First-principles data

| Formula | System | Method | Remark | Result |
|---|---|---|---|---|
| the aqueous cleavage of the Si-N bond of Si(CH2SiH3)(OH)2-NHSiH3 (a cluster model of SiCN) by OH⁻ with N(CH3)4⁺ | 3 further explicit waters, etchant at 1 mol/L, its parts already together, associative path | ωB97M-V/C-PCM//B3LYP-D4 | this method missed its lab check | Gibbs energy change ΔG for forming the prereaction complex from the separated reactants at 25 °C -20.9 kJ mol⁻¹; Gibbs free energy of the first transition state (Si-O bond formation) relative to the separated reactants at 25 °C 36.1 kJ mol⁻¹; free-energy difference at 25 °C (first intermediate, an adduct, minus separated reactants) 10.8 kJ mol⁻¹; ΔG‡(TS2, H transfer) measured from the separated reactants at 25 °C 56.4 kJ mol⁻¹; Gibbs free energy of the second intermediate (adduct) relative to the separated reactants at 25 °C 53.9 kJ mol⁻¹; ΔG(TS3, Si–N cleavage) vs. separated reactants at 25 °C 53.5 kJ mol⁻¹ |
| amorphous In-Ga oxide (In:Ga = 2:1) | O atom (neighbours Ga at 1.82 Å (which has 4 O), Ga at 1.94 Å (5 O), In at 2.16 Å (6 O)), defect-free, quenched sample 5 | r2SCAN ΔSCF | not checked against measurements; a learned potential made the glass | core-electron binding energy shift ΔCEBE of O 1s from the O mean in the defect-free film -0.28 eV |
| HfO$_2$/Ge(001) stack | Ge atom (bonded to 1 P at 2.40 Å and 3 Ge at 2.44 to 2.47 Å; bonded to the added P; 1.9 Å into the Ge from the interface) at a Ge dangling bond (backed by two Ge and one O) with P in place of the Ge (charge 0; 0.3 Å into the Ge from the interface) in a stack | r2SCAN ΔSCF on HSE06 geometries | atoms' shifts narrowly missed their lab check; one small model of the interface; includes a wider rearrangement of the stack | ΔE$_B$(Ge 2p) referenced to the mean E$_B$ inside the Ge without the defect -0.07 eV |
| hydroxylated α-Al2O3(0001), with 15.3 bridging OH per nm² | reaction O-H* + O-Ta(NMe2)4* → (O)2Ta(NMe2)3* + HNMe2 (later ligand exchange; following O-H* + Ta(NMe2)5 → O-Ta(NMe2)4* + HNMe2; the grafted Ta is bonded to one O of the surface), 1.37 nm² cell | HSE06-D3(BJ)//r2SCAN+rVV10 | - | calculated electronic gap of the thin slab model with its surface states prior to the reaction step 4.08 eV; top of the slab's occupied states referenced to vacuum before the step -4.94 eV; vacuum-aligned lowest empty level of the slab before the surface reaction -0.86 eV; calculated transition-state bandgap of the thin slab with surface states included 3.87 eV; calculated electronic gap of the thin slab model with its surface states following the reaction and release of any volatile product 4.34 eV; energy of the slab's highest occupied state with respect to vacuum after reaction and desorption of any gaseous byproduct -5.22 eV |